t-HfO2 (101) slab in vacuum (P42/nmc, 6 cation layers), indexed on a 3.6 × 3.6 × 5.2 Å cell, with 2 H2O taken up on each face, doped with 2 Y for Hf and 1 O vacancy per 45 Å² cell, dopants in the second cation layer at the face with the lower vacuum level before doping / PBEsol on r2SCAN+rVV10 geometries (remark: not checked against measurements; sensitive to the arrangement of H) / doping-induced shift in the vacuum-level offset (high-E_vac side minus low-E_vac side, as assigned before doping): 1.14 eV
slab model of the monoclinic Hf0.5Zr0.5O2 (-111) surface (P21/c, free-standing, 6 cation layers), Hf and Zr in alternate planes, with 2 H2O taken up on each face, doped with 2 Gd for Hf and 1 O vacancy per 44 Å² cell, dopants in the outermost cation layer at the face with the higher vacuum level before doping / PBEsol on r2SCAN+rVV10 geometries (remark: not checked against measurements; sensitive to the arrangement of H) / doping-induced shift in the vacuum-level offset (high-E_vac side minus low-E_vac side, as assigned before doping): -1.47 eV
a free-standing (101) film of 6 cation layers cut from tetragonal (P42/nmc) ZrO2, indexed on a 3.6 × 3.6 × 5.2 Å cell, with 2 H2O taken up on each face, doped with 1 La for Zr and 1 interstitial H per 45 Å² cell, dopants in the second cation layer / LDA on r2SCAN+rVV10 geometries (remark: not checked against measurements; sensitive to the arrangement of H) / change in the vacuum level difference across the slab relative to the undoped slab (surface closer to the dopants minus surface farther away): 0.07 eV